Crystal & Symmetry & System & Method & Remark & ΔE$_{sub}$ [eV] \\
\hline
AuAg2SiSe4 & I-42m & Al substituting for Si, 1 in 4 & r2SCAN+SOC & doubtful: it includes the strain energy of another functional's geometry & -0.74 \\
cubic As1 Cu3 S4 & P-43m & $\mathrm{P_{Cu}}$, substituted fraction x = 1/12 & vdW-DF3-opt2 & doubtful: it includes the strain energy of another functional's geometry & 0.94 \\
monoclinic P1 W3 & C2 & $\mathrm{S_{P}}$, substituted fraction x = 1/8 & HSE06 & - & 1.65 \\
rhombohedral Ag1 Ni2 Sn4 & R-3m & $\mathrm{Pt_{Ni}}$, substituted fraction x = 1/8 & PET-OMat-S (machine-learned potential) & - & -0.67 \\
cubic Pd1 Se2 & Pa-3 & $\mathrm{Be_{Pd}}$, substituted fraction x = 1/16 & vdW-DF3-opt2 & - & 0.15 \\
rhombohedral Mo3 Si2 V3 & R32 & $\mathrm{Al_{Si}}$, substituted fraction x = 1/8 & PET-MAD-S 1.6 (machine-learned potential) & - & 0.83 \\
La2Ir4NiGe3 & P-4m2 & In substituting for Ir (site 1 of 3), 1 in 12 & r2SCAN+SOC & doubtful: it includes the strain energy of another functional's geometry & 1.84 \\
hexagonal Co1 Pb3 Zr5 & P6$_{3}$/mcm & $\mathrm{Cu_{Co}}$, substituted fraction x = 1/4 & r2SCAN & - & -0.08 \\
tetragonal Co3 Se4 & I4$_{1}$/amd & $\mathrm{P_{Se}}$, substituted fraction x = 1/16 & PBEsol & - & 0.12 \\
layered LiNbO$_{2}$ & - & $\mathrm{Sb_{Li}}$, substituted fraction x = 1/8 & MS0 & doubtful: it includes the strain energy of another functional's geometry & 8.53 \\
orthorhombic As1 Sb1 Sn1 Zn1 & I2$_{1}$2$_{1}$2$_{1}$ & $\mathrm{In_{Sn}}$, substituted fraction x = 1/8 & HSE06 & - & 0.14 \\
tetragonal Mo1 Pd1 Ti2 & P4/mmm & $\mathrm{Re_{Mo}}$, substituted fraction x = 1/8 & r2SCAN & - & -0.76 \\
tetragonal ordered Sc$_{3}$In$_{0.25}$Al$_{0.75}$ & P4/mmm & $\mathrm{Cd_{Al}}$ (site 2 of 2), substituted fraction x = 1/6 & r2SCAN & - & 0.47 \\
Mo$_{2}$GaC MAX phase & P6$_{3}$/mmc & $\mathrm{In_{Mo}}$, substituted fraction x = 1/16 & r2SCAN & - & 2.43 \\
monoclinic Cu2 Mg1 O8 V2 & C2/m & $\mathrm{Cl_{O}}$ (next to 2 Cu and 1 V), substituted fraction x = 1/16 & LDA & not the ground state; doubtful: it includes the strain energy of another functional's geometry & 0.48 \\
rhombohedral Co1 La6 Rh1 & R-3 & $\mathrm{Ru_{Rh}}$, substituted fraction x = 1/4 & BLYP & doubtful: it includes the strain energy of another functional's geometry & 0.69 \\
hexagonal Ge2 P1 Ti3 Zr3 & P-62m & $\mathrm{Mo_{Ti}}$, substituted fraction x = 1/9 & r2SCAN & - & 0.99 \\
Pd13In3 & Amm2 & Ga substituting for In (next to 1 In and 11 Pd), 1 in 6 & SevenNet-0 (machine-learned potential) & - & -0.35 \\
WPt2 & Immm & In substituting for W, 1 in 9 & LDA & doubtful: it includes the strain energy of another functional's geometry & 0.70 \\
K2CdP2O7 & C2/c & S substituting for O (site 3 of 4), 1 in 14 & r2SCAN & - & 3.41 \\
hexagonal Bi3 Ca5 & P6$_{3}$/mcm & $\mathrm{Ge_{Bi}}$, substituted fraction x = 1/12 & LDA & doubtful: it includes the strain energy of another functional's geometry & 0.82 \\
orthorhombic Ag2 Ge1 S4 Zn1 & Pmn2$_{1}$ & $\mathrm{Sb_{Zn}}$, substituted fraction x = 1/4 & r2SCAN+SOC & doubtful: it includes the strain energy of another functional's geometry & 2.88 \\
tetragonal ordered Ta$_{0.75}$Nb$_{0.25}$Co$_{2}$ & P-4m2 & $\mathrm{Mo_{Ta}}$ (next to 12 Co and 4 Ta), substituted fraction x = 1/6 & r2SCAN+rVV10 & - & 0.38 \\
trigonal Mo1 Nb2 S8 Zr1 & P3m1 & $\mathrm{Ta_{Nb}}$ (site 1 of 2), substituted fraction x = 1/6 & r2SCAN+rVV10 & doubtful: it includes the strain energy of another functional's geometry & -0.27 \\